Simulation summary

formula  space group  system  method  remark  result
cubic diamond (C)  -  (H_i + Mg_C) complex, charge 0, spin 1/2, about Cs symmetry, nucleus: C with 4 C at 1.50 to 1.55 Å, 2.33 Å from the atom with the most spin, mean of 2 alike  HSE06  -  principal ¹³C hyperfine coupling constant of smallest magnitude 10.8 MHz; A(¹³C) principal value (second largest in magnitude) 11.1 MHz; principal ¹³C hyperfine coupling constant of largest magnitude 19.2 MHz; part of the ¹³C hyperfine constant a_iso due to core-electron spin polarization -2.56 MHz
CH3OH* → CH3O* + H* on Ru(0001) precovered with 5.9 Cl/nm²  -  periodic surface cell of 1.02 square nanometres  harmonic transition-state theory on optB88-vdW//rev-vdW-DF2  the same calculation in rev-vdW-DF2 missed its lab check on clean surfaces' barriers; any barrier to entering the layer is left out  log10(s_r) at 300 °C, with s_r the reactive sticking coefficient without blocking by the layer -2.4
first transition state of Sc-N bond breaking in the aqueous etching of ScN by H3PO4 (modeled with the Sc(OH)2(H2O)-NHSc(OH)2(H2O) cluster)  -  3 further explicit waters, etchant at 1 mol/L, a path on which the metal first binds the new group; at this point: Sc-O forms  B3LYP-D4/C-PCM  -  modulus of the imaginary frequency ω_i 88 1/cm
monoclinic ZrO2  -  point defect N_O, oxygen site having 3 zirconium neighbours, mean distance 2.09 Å, excess of spin-up over spin-down worth 1 μB at charge +2 and 0 μB at charge +1, charge +1 relaxed to a metastable form  r2SCAN  it has rearranged away from the named sites; one charge is never the lowest (negative U); such values missed their lab check  free-to-bound emission linewidth at 0 K (electron capture in charge state +2) 0.43 eV
amorphous Ga-Zn oxide (Ga:Zn = 1:2)  -  O atom (bonded to 1 Ga and 2 Zn; to 2 Ga and 2 Zn without the defect; 3.40 Å from the defect) at an O vacancy (charge 0; the missing O was bonded to 2 Ga and 1 Zn; nearest metals Zn at 1.5 Å, Ga at 1.9 Å, Ga at 2.4 Å, Zn at 3.2 Å and Zn at 3.4 Å)  HSE06 on r2SCAN geometries  such values missed their lab check; a learned potential made the glass  ¹⁷O NMR quadrupolar coupling parameter C_Q 3.54 MHz
hydroxylated m-HfO2(-111) with terminal and bridging OH coverages of 2.3 and 2.3 nm⁻²  -  Co atom (in C2CoNO3; bonded to N and 2 C, and to O of the surface) of the adsorbed product of the step Co(CO)3(NO) → Co(CO)2(NO)* + CO, surface concentration Γ = 0.76 nm⁻²  HSE06 ΔSCF on r2SCAN+rVV10 geometries  its lab check passed, but had no case like this; its calibration, in a metal, may not carry over; the product may have lower forms; less sure, as electrons probably drifted into a level that the hole pulls down; less sure for a transition metal in a compound  E_B(Co 2p3/2) (adsorbate-free surface E_vac = 0, calibrated to one experimental line) 785.71 eV
2H-WS2  P63/mmc  (H_i + Vac_W) complex, 2H polytype, at the measured lattice, charge -1, Cs symmetry, local vibrational mode: the 3rd highest of 3, a bend or wag of H across its bond to S  HSE06  the ground state's spin is unsure  harmonic vibrational frequency 694 1/cm
V_O + H near the interface of amorphous SiO2 on beta-Ga2O3(-201)  -  β-Ga2O3, d = 1.0 Å from interface 1  TASK  one site in one model; the passivant doesn't stay bonded at the defect; its depth differs with its charge; the same calculation in HSE06 missed its lab check  thermodynamic transition level ε(+1/-1) relative to the β-Ga2O3 VBM 3.94 eV
O_i close to the Si(110)–SiO2 boundary  -  3.2 Å into the amorphous SiO2 from interface 1, bonded to 2 Si at charge 0, bonded to 1 H + 1 Si at charge -2  TASK  one site in one model; one charge is only metastable; its rebonding leaves an atom further out short of a bond; the same calculation in HSE06 missed its lab check  0/-1 CTL with respect to the VBM of Si 1.38 eV
amorphous Ga-Zn-O with Ga:Zn = 1:5  -  O atom (bonded to 4 Zn; 2.82 Å from the defect) at an O vacancy holding one H (charge +1; as H on metal; the missing O was bonded to 1 Ga and 2 Zn; nearest metals Ga at 1.7 Å, Zn at 1.9 Å, Zn at 2.1 Å, Ga at 3.2 Å and Zn at 3.2 Å)  LAK on r2SCAN geometries  such values missed their lab check; a learned potential made the glass  ¹⁷O NMR quadrupolar coupling parameter C_Q 3.23 MHz
hydrogen-terminated germanium (110) with one Ge-H bond per top-layer atom  -  etch step (*Ge)(*GeH)2Ge(OH) + H2O(g) + H2O(g) → (*Ge)(*GeH)Ge(OH)2 + *GeH2 + H2O(g) (H2O breaking the Ge-Ge chain bond, with a second H2O as the proton's relay), lateral cell size: 1.36 nm²  HSE06-D3(BJ)//r2SCAN+rVV10 with a ωB97M-V cluster correction  not checked against measurements  energy change on co-adsorbing the two unreacted molecules (negative means bound) -0.79 eV; energy of the separated products relative to the separated reactants 0.88 eV; energy of reaction from infinitely separated reactants to surface-bound products prior to desorption 0.60 eV; energy required to desorb the volatile reaction product 0.28 eV
homogeneous gas-phase protolytic reaction between ZrF4 and HBr producing ZrBrF3 and HF  -  -  ωB97X-D3(BJ)  -  length of the reacting Zr–F bond in the first reactant 1.90 Å; BO_Mayer(Zr–F) of the reacting bond in reactant 1 0.92; Hirshfeld atomic charge on zirconium in reactant 1 1.06 e; H–Br interatomic distance for the bond undergoing reaction in the second reactant 1.42 Å; second-reactant Mayer bond order for the H–Br bond that undergoes reaction 0.99
amorphous In-Ga-Zn oxide (In:Ga:Zn = 10:1:1)  -  O atom (bonded to 3 In; 3.73 Å from the defect) at an O vacancy holding two H (charge +2; as one H on metal and a hydroxyl; the missing O was bonded to 3 In and 1 Ga; nearest metals Ga at 1.8 Å, In at 2.2 Å, In at 2.5 Å, In at 2.8 Å and In at 3.6 Å)  r2SCAN  not checked against measurements; a learned potential made the glass; includes a lasting rearrangement of the glass; without the cell's charged background, about 0.2 eV higher per unit of positive charge; with the core hole its sign may differ  initial-state contribution to the O 1s binding energy shift from the average over O atoms in the defect-free film -0.48 eV; initial-state O 1s core-level shift (CLS) from the same atom's binding energy in the pristine structure 0.18 eV
zinc-blende CdTe  F-43m  P on Te's site next to P on Te's site, charge +1, C2v symmetry, local vibrational mode: the 5th highest of 5, shared by the defect's P and P  r2SCAN  -  displacement angle θ relative to ⟨100⟩ (one P of the two in the defect) 27 °
Cr_1 on Hf(0001)  -  -  PBEsol  the same calculation in r2SCAN+rVV10 missed its lab check on metal adatoms  adatom adsorption energy, E_ads = E(slab+atom) − E(slab) − E(atom) -3.209 eV
amorphous Ga-Zn-O with Ga:Zn = 2:1  -  Zn atom (with a share of the trapped electrons; neighbours O at 1.91, 1.93 and 2.45 Å; nearest metal Ga at 2.39 Å; 2.9 Å from the defect) at interstitial H (charge -1; as a hydroxyl; nearest metals Ga at 2.5 Å, Zn at 2.6 Å, Ga at 2.7 Å, Zn at 2.7 Å and Zn at 2.9 Å)  r2SCAN  not checked against measurements; a learned potential made the glass; metals trap two of the electrons; includes a lasting rearrangement of the glass; without the cell's charged background, about 0.2 eV higher per unit of positive charge; with the core hole its sign may differ  initial-state contribution to the Zn 1s binding energy shift from the average over Zn atoms in the defect-free film 0.35 eV; initial-state Zn 1s core-level shift (CLS) from the same atom's binding energy in the pristine structure 0.49 eV
ZrB2  P6/mmm  point defect Be_B  r2SCAN  -  net Bader charge of beryllium 1.25 e; magnetic moment on the Be atom 0 μ_B; Ω_rel 3.7 Å^3; closest Be-B contact 1.90 Å
α-cristobalite SiO2(101) at a hydroxyl coverage of 4.9 nm⁻² (one OH per silanol Si)  -  reaction O-Hf(OiPr)3* → O-HfH(OiPr)2* + Me2C=O (β-hydride elimination; following O-H* + Hf(OiPr)4 → O-Hf(OiPr)3* + iPrOH; the grafted Hf is bonded to one O and one OH of the surface), computational cell spanning 1.63 nm^2  HSE06-D3(BJ)//r2SCAN+rVV10  not checked against measurements  barrier height ΔE‡ 1.77 eV; E_a,rev (from adsorbed products) 0.04 eV; largest energy rise from any state to any later state along the reaction coordinate, including product desorption 2.66 eV
Si  -  (Pt_Si + Al_Si) complex, charge-state-specific ground-state geometry  DD-r2SCAN  the spin is unsure  minimum principal component of the elastic dipole tensor, charge state -1, Fermi level at the valence band maximum (positive for expansion) -5.6 eV; second-largest principal value of the elastic dipole tensor P_ij at q = -1 with the Fermi level at the valence band edge (positive sign for expansion) -3.1 eV; highest elastic dipole principal value for the defect with charge -1, Fermi level at the top of the valence band (expansion positive) 12.6 eV
H2* → 2 H* on CO-precovered Ir(111) (7.8 CO/nm²)  -  periodic surface cell of 1.03 square nanometres  r2SCAN+rVV10//rev-vdW-DF2  not checked against measurements  Δ_rE for separately adsorbed species -0.96 eV
gaseous AsH2(NiPr2)  -  name: (diisopropylamino)arsine  binary-encounter-Bethe (BEB) theory on G0W0 levels//ωB97X-D3(BJ)  not checked against measurements  total electron ionization cross section at 10 eV 0.410 Å²; total electron ionization cross section at 12 eV 1.18 Å²; total electron ionization cross section at 15 eV 3.83 Å²; total electron ionization cross section at 20 eV 9.61 Å²; total electron ionization cross section at 30 eV 17.8 Å²; total electron ionization cross section at 50 eV 24.1 Å²
non-crystalline In–Ga–Zn oxide with [In]:[Ga]:[Zn] = 5:1:6  -  O atom (bonded to 3 In and 1 Zn; 3.05 Å from the defect) at an O vacancy holding one H (charge -1; as H on metal; the missing O was bonded to 3 In and 1 Zn; nearest metals Zn at 1.7 Å, In at 1.9 Å, In at 2.7 Å, Zn at 3.1 Å and In at 3.2 Å)  HSE06 on r2SCAN geometries  such values missed their lab check; a learned potential made the glass; metals trap two of the electrons, and in HSE06 such forms are almost never as stable as charge +1; the sign means little, as η is near 1  ¹⁷O NMR quadrupolar coupling parameter C_Q -1.57 MHz
pristine C54 TiSi2(001)  -  B atom (bonded to 3 C, and to Si of the surface) of intact adsorbed BMe3, surface concentration Γ = 0.64 nm⁻²  RPBE ΔSCF on r2SCAN+rVV10 geometries  its lab check passed, but had no case like this; the thin slab distorts; the surface is metastable, as it has a lower form; a bond of the surface opens  B 1s core-level binding energy (CLBE, Fermi-level reference, aligned to one measured peak) 188.77 eV
the aqueous cleavage of the Si-O bond of Si(OH)3-OSi(OH)3 (a cluster model of SiO2) by H3PO4  -  no further explicit waters, etchant at 1 mol/L, an alternative to the lowest path found, associative path  r2SCAN-D4/SMD//B3LYP-D4  this method missed its lab check  Δ‡G at 25 °C (greatest increase from the reactants or any preceding local minimum) 88.8 kJ mol⁻¹